Simulation summary

gaseous SiH3SiH2N(CH(CH3)2)CHCH3 was studied in ωB97M-V//ωB97X-D3(BJ) (remark: not checked against measurements), where its adiabatic electron affinity including structural rearrangement of the anion equals 1.31 eV.
Within r2SCAN-D4/SMD//B3LYP-D4 with no outer waters, the aqueous conversion of [Ge(HO2)(OH)5]²⁻ (octahedral, singlet, ligand bound by 1 O, protonated at O) to [Ge(O2)(OH)4]²⁻ (trigonal bipyramidal, singlet, ligand bound by 1 O) (balanced by liquid water; ligand, in any protonation state: peroxide) (remark: not checked against measurements) is found to have a standard Gibbs free energy change at 25 °C of 24.7 kJ mol⁻¹.
Within r²SCAN, Gd on Hf's site in HfO2 in Pca21 is found to have a number of unpaired non-4f electrons (q = +1) of 0.0, a number of unpaired non-4f electrons (q = 0) of 1 and a number of unpaired non-4f electrons (q = -1) of 0.0.
Ge in Fd-3m, cubic (in tension along [221], other stresses relaxed) was studied in r²SCAN, where its lowest phonon frequency at 17.5% tensile strain (small-supercell wavevectors, translational modes excluded, negative if imaginary) equals 1.94 THz.